When Zr10CrW (space group P-1) is calculated with DFT-r2SCAN (remark: doubtful: the result may have an error that comes from the set-up or the analysis), the longest Zr–X distance (X = first-shell neighbor) is 3.714 Å.

We ran DFT-PBEsol on ZrMnPt2 (space group Pmmm) (remark: not the ground state) and found that its longest Zr–X distance (X = first-shell neighbor) is 2.806 Å.